Computed values

H₂* → 2 H* on C₆H₆-precovered Mo(110) (1.1 C₆H₆/nm²) (1.75 nm² cell) was studied in harmonic transition-state theory on rev-vdW-DF2 (remark: this method missed its lab check on clean surfaces' barriers), where its log10 of the forward rate constant in s⁻¹ (200 °C) equals 13.0, its log10 of the forward rate constant in s⁻¹ (300 °C) equals 13.1, its log10 of the forward rate constant in s⁻¹ (400 °C) equals 13.1, its log10 of the backward rate constant in s⁻¹ (300 °C, per site at unit coverages) equals 4.4 and its log10 of the reaction probability per collision from the gas (300 °C, if the layer doesn't block it) equals 0.0.
the surface reaction cyclo[C(C)CCCHCHCH](a) → CCCHCHCHCC(a) on the Ru(101̄5) facet was studied in harmonic transition-state theory on RPBE//rev-vdW-DF2, where its log10 of the forward rate constant in s⁻¹ (200 °C) equals 4.3, its log10 of the forward rate constant in s⁻¹ (300 °C) equals 5.9, its log10 of the forward rate constant in s⁻¹ (400 °C) equals 7.0 and its log10 of the backward rate constant in s⁻¹ (300 °C) equals 1.6.
SiF₃* dissociation to SiF₂* and F* on C54-phase TiSi₂(131) with mixed Si/Ti termination (indexed with a < b < c) was studied in harmonic transition-state theory on rev-vdW-DF2 (remark: this method missed its lab check on barriers), where its log10 of the forward rate constant in s⁻¹ (200 °C) equals 11.6, its log10 of the forward rate constant in s⁻¹ (300 °C) equals 11.8, its log10 of the forward rate constant in s⁻¹ (400 °C) equals 11.9 and its log10 of the backward rate constant in s⁻¹ (300 °C, per site at unit coverages) equals 7.0.
Within harmonic transition-state theory on RPBE//rev-vdW-DF2, the reaction Rh(cyclo[CH2CH2CHCHCH2CHCHCH])(Cp)* → Rh(Cp)* + cyclo[CH2CH2CHCHCH2CHCHCH]* on Rh(211) (remark: the barrier may be far too high, as the path may not begin at the reactant's lowest pose) is found to have a log10 of the forward rate constant in s⁻¹ (200 °C) of 4.6, a log10 of the forward rate constant in s⁻¹ (300 °C) of 6.2, a log10 of the forward rate constant in s⁻¹ (400 °C) of 7.4 and a log10 of the backward rate constant in s⁻¹ (300 °C, per site at unit coverages) of -2.4.